* α-cristobalite SiO2(101) surface with 4.9 single silanols/nm², etch step (*NH)(*O)2SiF + H2O(g) → (*NH)(*O)SiF(OH) + *OH (H2O breaking the Si-O back bond; NH in place of one of the site's O neighbours), periodic slab with a lateral area of 1.63 nm²: rev-vdW-DF2//r²SCAN+rVV10 (remark: not checked against measurements) adsorption energy of the pre-reaction complex (negative if exothermic) -0.64 eV, reaction energy from separated reactants to product -0.02 eV, reaction energy from separated reactants to product at the most favorable site found -0.11 eV
* H-terminated Si(110) (one H per surface Si atom), etch step (*Si)(*SiH)2Si(OH) + H2O(g) → (*SiH)2Si(OH)2 + *SiH (H2O breaking the Si-Si back bond), periodic slab with a lateral area of 1.25 nm²: RPBE//r²SCAN+rVV10 (remark: not checked against measurements) adsorption energy of the pre-reaction complex (negative if exothermic) -0.15 eV, reaction energy from separated reactants to product -0.15 eV